First-principles data

compound  case  theory  result
gas-phase abstraction Cu(CH3NC(CH3)NCH3) + O → Cu(CH3NC(CH2)NCH3) + OH  Me-amd: N,N'-dimethylacetamidinate  ωB97X-D3(BJ)  C-H distance (reacting bond in the first reactant) 1.10 Å; C-H Mayer bond order (reacting bond in the first reactant) 0.94; Hirshfeld charge on the Cu in the first reactant 0.38 e; Hirshfeld charge on the C at the reaction site in the first reactant -0.11 e
product complex for the gas-phase abstraction reaction Pt(CH3)2(CO)2 + O → Pt(CH2)(CH3)(CO)2 + OH  S = 1  ωB97X-D3(BJ)  C-H distance (bond that the reaction breaks) 2.72 Å; C-H Mayer bond order (bond that the reaction breaks) 0.02; O-H distance (bond that the reaction forms) 0.97 Å; O-H Mayer bond order (bond that the reaction forms) 0.97
gas-phase oxidative addition Ru(PhEt) + CH4 → RuH(PhEt)(CH3)  PhEt: ethylbenzene  ωB97X-D3(BJ)  C-H distance (broken bond, in the product) 2.37 Å; C-H Mayer bond order (broken bond, in the product) 0.05; Ru-C distance (new bond in the product) 2.05 Å; Ru-C Mayer bond order (new bond in the product) 0.98; Ru-H distance (new bond in the product) 1.60 Å; Ru-H Mayer bond order (new bond in the product) 0.90
formation of Sn(CH2)(CH3)3 and HF from Sn(CH3)4 and a free F atom via gas-phase abstraction  -  ωB97X-D3(BJ)  C-H distance (reacting bond in the first reactant) 1.10 Å; C-H Mayer bond order (reacting bond in the first reactant) 0.95; Hirshfeld charge on the Sn in the first reactant 0.52 e; Hirshfeld charge on the C at the reaction site in the first reactant -0.26 e
W(CH3)6···O pre-reaction complex for gas-phase abstraction leading to W(CH2)(CH3)5 + OH  S = 1  ωB97X-D3(BJ)  C-H distance (bond that the reaction breaks) 1.11 Å; C-H Mayer bond order (bond that the reaction breaks) 0.93; O-H distance (bond that the reaction forms) 2.68 Å; O-H Mayer bond order (bond that the reaction forms) 0.00
the reactant complex of the gas-phase abstraction Al(C2H5)3 + Br → Al(CH3CH)(C2H5)2 + HBr  doublet  ωB97X-D3(BJ)  C-H distance (bond that the reaction breaks) 1.10 Å; C-H Mayer bond order (bond that the reaction breaks) 0.92; Br-H distance (bond that the reaction forms) 3.26 Å; Br-H Mayer bond order (bond that the reaction forms) 0.00
reactant complex of the gas-phase abstraction Ir(acac)3 + OH → Ir(CH3C(O)CHC(CH2)O)(acac)2 + H2O  doublet; acac: acetylacetonate  ωB97X-D3(BJ)  C-H distance (bond that the reaction breaks) 1.10 Å; C-H Mayer bond order (bond that the reaction breaks) 0.95; O-H distance (bond that the reaction forms) 2.97 Å; O-H Mayer bond order (bond that the reaction forms) 0.00
reactant complex for gas-phase abstraction from Nb(CH3O)5 by OH to give Nb(CH3O)4(HCHO) and H2O  S = 1/2  ωB97X-D3(BJ)  C-H distance (bond that the reaction breaks) 1.10 Å; C-H Mayer bond order (bond that the reaction breaks) 0.96; O-H distance (bond that the reaction forms) 2.44 Å; O-H Mayer bond order (bond that the reaction forms) 0.00
the reactant complex of the gas-phase abstraction Rh(EtCp)(CO)2 + Cl → Rh(cyclo[C(CHCH3)CHCHCHCH])(CO)2 + HCl  doublet  ωB97X-D3(BJ)  C-H distance (bond that the reaction breaks) 1.10 Å; C-H Mayer bond order (bond that the reaction breaks) 0.92; Cl-H distance (bond that the reaction forms) 2.79 Å; Cl-H Mayer bond order (bond that the reaction forms) 0.00
Al(C2H5)3···O pre-reaction complex for gas-phase abstraction leading to Al(CH3CH)(C2H5)2 + OH  S = 1  ωB97X-D3(BJ)  C-H distance (bond that the reaction breaks) 1.10 Å; C-H Mayer bond order (bond that the reaction breaks) 0.93; O-H distance (bond that the reaction forms) 3.02 Å; O-H Mayer bond order (bond that the reaction forms) 0.00
activated complex through which CH4 oxidatively adds to IrCl(CO)2 in the gas phase to yield IrH(CH3)Cl(CO)2  reaction path with spin multiplicity 1  ωB97X-D3(BJ)  C-H distance (breaking bond) 1.65 Å; C-H Mayer bond order (breaking bond) 0.29; Ir-C distance (forming bond) 2.14 Å; Ir-C Mayer bond order (forming bond) 0.67; Ir-H distance (forming bond) 1.58 Å; Ir-H Mayer bond order (forming bond) 0.73
the transition state of the gas-phase abstraction Ti(CH3CH(CH3)O)4 + H → Ti(CH3CH(CH3)O)3(CH3C(CH3)O) + H2  doublet path  ωB97X-D3(BJ)  C-H distance (breaking bond) 1.22 Å; C-H Mayer bond order (breaking bond) 0.64; H-H distance (forming bond) 1.11 Å; H-H Mayer bond order (forming bond) 0.30